r2SCAN on HSE06 geometries predicts that tungsten incorporated on the hafnium sublattice (WHf) in monoclinic hafnium dioxide (charge +1, spin 1/2, about C1 symmetry, nucleus: O with 1 W at 2.08 Å and 3 Hf at 2.19 to 2.31 Å, 2.08 Å from the atom with the most spin, mean of 2 alike) has a ¹⁷O quadrupole coupling constant of -2.60 MHz and a spin density integrated over the atom's Voronoi cell of 0.038 electrons.

r2SCAN ΔSCF on r2SCAN+rVV10 geometries predicts that a C atom (bonded to 2 H, O and C) of intact adsorbed EtOH on bare TiN(100) (coverage 0.86 per nm²) (remark: not checked against measurements; the hole is probably overscreened in this small cell) has a core-level C 1s binding-energy shift (relative to C bonded to 2 H, O and C in gaseous EtOH, after adding the adsorbate-free surface's work function) of -1.67 eV and a final-state (screening) part of the C 1s shift (relative to C bonded to 2 H, O and C in gaseous EtOH, after adding the adsorbate-free surface's work function) of -2.30 eV.

r2SCAN+rVV10 in VASP gives MeSH adsorbed on hydroxylated monoclinic ZrO2(-111), with 4.5 bridging OH per nm² (adsorbed as the whole molecule, 0.75 per square nanometre) (remark: not checked against measurements; at best metastable, as a reacted form is lower in r2SCAN+rVV10) an E_ads (negative for stable adsorption) of -0.89 eV.

In experiments on Pd2Al3 (P-3m1), a = 4.216, c = 5.166 Å (hexagonal, X-ray diffraction). r2SCAN gives Pd2Al3 (space group P-3m1) (D513 structure) a length of lattice vector a of 4.214 Å and a unit-cell parameter c of 5.160 Å.

optB88-vdW//rev-vdW-DF2 predicts that the elementary step CH2NC(CH3)NC* + * → CHNC(CH3)NC* + H* on Ru(10-15) (remark: not checked against measurements) has a ΔrE for separately adsorbed species of -0.07 eV.

PBEsol (partly with r2SCAN force constants) + T-matrix and Boltzmann transport predicts that zinc incorporated on the indium sublattice (ZnIn) in bixbyite indium sesquioxide (space group Ia-3) (C2 site of the In sublattice, net charge -1, 1x10^20 defects per cm^3, ignoring scattering by free electrons and holes) (remark: the same calculation in r2SCAN missed its lab check on dopants that give free carriers; the defect's scattering is probably a little low) has a mean phonon scattering rate at 0.5 THz due solely to defect-induced IFC changes of 0.015 ns⁻¹, a mean phonon scattering rate at 1 THz due solely to defect-induced IFC changes of 0.23 ns⁻¹, a mean phonon scattering rate at 1.5 THz due solely to defect-induced IFC changes of 1.2 ns⁻¹, a mean phonon scattering rate at 2 THz due solely to defect-induced IFC changes of 4.8 ns⁻¹, a mean phonon scattering rate at 3 THz due solely to defect-induced IFC changes of 40 ns⁻¹ and a mean phonon scattering rate at 4 THz due solely to defect-induced IFC changes of 52 ns⁻¹.

HSE06 predicts that copper incorporated on the silicon sublattice (CuSi) in alpha-quartz silicon(IV) oxide (total magnetic moment 4 μB for q = +1 and 3 μB for q = 0) (remark: the same atoms are lower as another defect; such energies were too low in their lab check) has an Eem for electron capture at q = +1 (vertical, if radiative) of 5.88 eV and a vertical absorption energy for exciting a valence band electron to the defect at charge +1 of 1.94 eV.

scalar-relativistic CCSD(T) predicts that a single gas-phase pair of neutral Sr and Xe atoms (lowest-lying state found, measured from the free-atom dissociation limit) (remark: not checked against measurements) has an interaction potential at an internuclear distance of 1.5 Å of 53.86 eV, an interaction potential at an internuclear distance of 1.6 Å of 39.30 eV, an interaction potential at an internuclear distance of 1.8 Å of 21.29 eV, an interaction potential at an internuclear distance of 2 Å of 11.64 eV, an interaction potential at an internuclear distance of 2.2 Å of 6.380 eV and an interaction potential at an internuclear distance of 2.4 Å of 3.514 eV.